Calculated properties

At the r2SCAN+rVV10 level, a-Hf0.54Y0.38Al0.08O1.309N0.307 (remark: a learned potential made the glass) shows a material density of 7.438 g/cc, a tensile modulus of 129.639 GPa, an average cation coordination number of 5.970, a mean bond length of 2.178 angstrom and a formation energy of -3.317 eV/atom.